Crystal  System  Theory  Remark  Result
AlCl3 adsorbed on bare TiC(100)  coverage 0.82 per nm², intact  rev-vdW-DF2  the same calculation in r2SCAN+rVV10 missed its lab check  adsorption energy using one-half the total energy of free Al2Cl6 as the zero -1.70 eV
surface-bound Cl atom on the Al-terminated Al3Ta(110) slab  chlorine coverage of 1.4 nm⁻², most stable position  r²SCAN+rVV10 on rescaled rev-vdW-DF2 geometries  the same calculation in rev-vdW-DF2 missed its lab check on pure metals  adsorption energy (Cl taken from gaseous HCl minus ½ H2, negative if exothermic) -1.62 eV